First-principles data

4H-SiC(0001), with one H on each top Si atom, after adsorbing 4.1 HF per nm², removal of one surface atom as CF4(g), 0.98 nm² cell / r2SCAN+rVV10 (remark: not checked against measurements; a rebuilt layer, which a real surface needn't reach; an upper bound; on the hexagonally stacked one of this polytype's two terraces) / E_rem, lowest value among the sites found, any ligands sourced from the surface: 10.97 eV
O adsorbed on clean Al(111), coverage 29.0 nm⁻², removal of one surface atom as AlO(g), 0.83 nm² cell / r2SCAN+rVV10 (remark: not checked against measurements; a rebuilt layer, which a real surface needn't reach; an upper bound) / E_rem, lowest value among the sites found, any ligands sourced from the surface: 8.14 eV
initially bare Ru(0001), after adsorbing 4.0 Cl per nm², removal of one surface atom as Ru(g), 0.76 nm² cell / r2SCAN+rVV10 (remark: not checked against measurements; an upper bound) / E_rem, lowest value among the sites found, any ligands sourced from the surface: 8.25 eV
bare Si(111), with adatoms and rest atoms (2×2), removal of one surface atom as Si(g), 1.53 nm² cell / rev-vdW-DF2//r2SCAN+rVV10 (remark: not checked against measurements; an upper bound) / E_rem, lowest value among the sites found, any ligands sourced from the surface: 5.20 eV
OH-bearing a-SiO₂ + 1.4 HCl(ads)/nm² in a rearranged geometry, removal of one surface atom as H2O(g), 1.45 nm² cell / HSE06//r2SCAN+rVV10 (remark: not checked against measurements; a rebuilt layer, which a real surface needn't reach; an upper bound; one patch of a glass that a learned potential made) / E_rem, lowest value among the sites found, any ligands sourced from the surface: 0.61 eV
hydroxylated wurtzite ZnO(0001) with 5.6 bridging OH per nm², after adsorbing 3.7 HCl per nm², removal of one surface atom as ZnCl2(g), 1.08 nm² cell / rev-vdW-DF2//r2SCAN+rVV10 (remark: not checked against measurements; a rebuilt layer, which a real surface needn't reach; an upper bound; the polar slab has an unscreened field) / E_rem, lowest value among the sites found, any ligands sourced from the surface: 3.75 eV
O adsorbed on clean Pt(111), coverage 22.5 nm⁻², removal of one surface atom as Pt(g), 0.80 nm² cell / rev-vdW-DF2//r2SCAN+rVV10 (remark: not checked against measurements; a rebuilt layer, which a real surface needn't reach; an upper bound) / E_rem, lowest value among the sites found, any ligands sourced from the surface: 5.22 eV
Cl adsorbed on clean Cu(110), coverage 5.6 nm⁻², removal of one surface atom as Cu(g), 0.72 nm² cell / r2SCAN+rVV10 (remark: not checked against measurements; an upper bound) / E_rem, lowest value among the sites found, any ligands sourced from the surface: 4.65 eV